{"formula": "TaMo2SiC4", "sg": "P3m1, trigonal", "xc": "SevenNet-l3i5 (machine-learned potential)", "remark": "doubtful: it relaxed to a cell whose proportions differ from the given one's by over 8%; without LO-TO splitting", "top zone-centre optical mode [1/cm]": 806}
{"formula": "ZrPt2S2Se4", "sg": "P3m1, trigonal", "xc": "r2SCAN+D3(BJ)", "remark": "without LO-TO splitting", "top zone-centre optical mode [1/cm]": 329}